amorphous SiO₂ surface with 4.1 OH nm⁻², etch step (*O)2SiF2 + HF(g) + H2O(g) → (*O)SiF3 + *OH + H2O(g) (HF breaking the Si-O back bond, with H2O as the proton's relay), at a site where one Si atom starts bonded to F at 1.58, F at 1.58, O at 1.59, O at 1.61 Å, 1.45 nm² cell by RPBE//r2SCAN+rVV10 (remark: not checked against measurements; one patch of a glass that a learned potential made; one site of one small amorphous model; the reference surface relaxed to a lower form; the surface is metastable, as it has a lower form) => E_ads of both molecules together before reaction (negative if bound) -0.65 eV, E_rxn, isolated reactants to isolated products -0.14 eV, ΔE_rxn (separated reactants → separated products, most favourable site found) -0.57 eV, E(adsorbed products) − E(separated reactants) -0.43 eV